Calculations on CsScS2(11-20) [P63/mmc, #194] (5.7 Å film) with r²SCAN+rVV10 yield a valence band maximum below the vacuum level of 4.07 eV.
Calculations on ordered HgS0.5Se0.5(110) [I-42d, #122] (10.6 Å film) with PBEsol+D3(BJ) yield a valence band maximum below the vacuum level of 5.40 eV.